PET-OMAD-S+D3(BJ) (machine-learned potential) run on Sc6Se3Te4S2, sheet (remark: doubtful: the cell and its end members may not have kept one structure) finished: energy of mixing from Sc2SeTe2 and Sc2SeS2 as such sheets = 27.54 meV/atom